Crystal, Space group, Theory, Average Na-site bond length (first coordination sphere) [Å]
Na4IrO4, C2/m, r2SCAN, 2.435